monoclinic WO3 [P21/c], +0.8% biaxial strain parallel to (001) by GGA-PBE -> harmonic average of the effective mass of holes over crystal directions 1.697 m_0
15R-SiC [R3m], +1.5% biaxial strain in the (0001) plane by PBE+D3 -> harmonic average of the effective mass of holes over crystal directions 0.511 m_0 [experiment: SiC (6H, P63mc): hole mass 1 m_e (p-type, Hall measurements)]
InScAl2N4 [Pm] by GGA-PBEsol -> harmonic average of the effective mass of holes over crystal directions 0.632 m_0
SnZnO2 [P4mm] by PBE+D3 (remark: doubtful) -> harmonic average of the effective mass of holes over crystal directions 1.142 m_0